Calculated properties

Calculations on GeSc2Te4 (I-4m2) with DFT-PBE yield a formation energy per atom of -0.8 eV/atom. Calculations on VFeSb (F-43m) with DFT-PBEsol yield a formation energy per atom of -0.3 eV/atom. With PET-OMat-S (machine-learned potential), we obtain for ZrMnC (I-4m2) a formation energy per atom of -0.1 eV/atom. With PBE+D3(BJ), we obtain for Zn6Sb3BrCl2 (P31m) a formation energy per atom of -0.2 eV/atom. With DFT-PBE, we obtain for TiNb2N3 (Immm) a formation energy per atom of -1.2 eV/atom. With SevenNet-l3i5 (machine-learned potential), we obtain for MgIrP2 (R3m) a formation energy per atom of -0.2 eV/atom. With DFT-PBE, we obtain for Pb2Sn2Se3S (I4/mmm) a formation energy per atom of -0.5 eV/atom. Calculations on MoReS4 (P-6m2) with rev-vdW-DF2 yield a formation energy per atom of -0.7 eV/atom. Calculations on CeAgSn (P63mc) with DFT-PBEsol yield a formation energy per atom of -0.5 eV/atom. With DFT-PBEsol, we obtain for BaSr2Ru3O9 (P4/mmm) a formation energy per atom of -1.9 eV/atom. With rSCAN, we obtain for Ga7AlAs8 (P-4m2) (remark: doubtful: it includes the strain energy of another functional's geometry) a formation energy per atom of -0.5 eV/atom. Calculations on Au4InSb (R3) with DFT-PBEsol yield a formation energy per atom of 0.0 eV/atom.